Formula	Space group	Case	Functional	Remark	Result
CdHg2Te3(100) surface	I-4m2, No. 119	thickness t = 6.9 Å	HSE06	doubtful: it includes the strain energy of another functional's geometry	surface energy γ 0.19 J/m2
Ta2NbMoSe8	P-6m2, No. 187	vanadium substitutional on niobium, site fraction 1/4	r2SCAN+D3(BJ)	doubtful	D(E) averaged from about 0.4 eV below to about 0.4 eV above E_F 0.286 states/eV per atom; spin polarisation near the Fermi level -22.81 %; total spin moment m_s of the cell 9.825 μB
WCo(11-20) surface	R-3m, No. 166	thickness t = 6.7 Å	PBEsol	-	D(E) averaged from about 0.2 eV below to about 0.2 eV above E_F 1.238 states/eV per atom; spin polarisation near the Fermi level -11.85 %; largest local magnetic moment (spin contribution) 0.850 μB
TiAgAuGa	P4/nmm, No. 129	-	PBEsol+DMFT	-	largest local d moment surviving at long times in the paramagnet 0.581 μB; largest instantaneous d-shell magnetic moment 1.733 μB; m*/m_band 1.447
Sc4PtCu2Ga	R-3m	(10-10) surface, 6.6 Å film	r2SCAN	-	surface energy γ 1.55 J/m2
LiRuF6	P312, No. 149	-	HSE06	-	computed max. energy gap near E_F 3.427 eV; computed E_LUMO − E_HOMO 3.427 eV; largest local magnetic moment (spin contribution) 2.280 μB
MnNi2Al3(110) surface	P4/mmm, No. 123	thickness t = 7.9 Å	PBEsol	-	D(E) averaged from about 0.2 eV below to about 0.2 eV above E_F 0.474 states/eV per atom; spin polarisation near the Fermi level -5.45 %; largest local magnetic moment (spin contribution) 3.021 μB
Ba8Ag2AsP	C2/m	-	r2SCAN	-	mean nearest-neighbour (NN) distance of phosphorus for a coordination number of 6 3.190 Å; mean nearest-neighbour (NN) distance of arsenic for a coordination number of 6 3.246 Å